First-principles data

Compound & Symmetry & System & Method & Lowest Γ-point phonon frequency excluding acoustic modes (imaginary reported as negative) [cm-1] \\
\hline
HfNBr (hafnium nitride bromide) & - & 2D slab & DFT (PBE) & 48.63 \\
Ge5Si & P3m1 & +0.75% biaxial strain in the (11-20) plane & DFT (PBE) & 56.81 \\